Computed values

When N_O defect near the interface between amorphous Al$_2$O$_3$ and the amorphous InGa$_3$Zn$_2$O$_8$ beneath it (0.2 Å deep in a-InGa$_3$Zn$_2$O$_8$, measured from interface 1) is calculated with HSE06 hybrid DFT (remark: one site in one model; a nearby site is lower; a lower state of another sort isn't counted; includes a wider rearrangement of the stack; an unsure charge correction; this method missed its lab check), the +5/+4 CTL referenced to the VBM of amorphous InGa$_3$Zn$_2$O$_8$ is 1.11 eV and the +4/+3 CTL referenced to the VBM of amorphous InGa$_3$Zn$_2$O$_8$ is 1.72 eV.
When Sn_Ga defect near the interface between amorphous HfO$_2$ and the amorphous InGa$_3$Zn$_2$O$_8$ beneath it (1.2 Å deep in a-InGa$_3$Zn$_2$O$_8$, measured from interface 1) is calculated with TASK (remark: one site in one model; one charge is only metastable; includes a wider rearrangement of the stack; the same calculation in HSE06 missed its lab check), the +1/0 CTL referenced to the VBM of amorphous InGa$_3$Zn$_2$O$_8$ is 4.50 eV.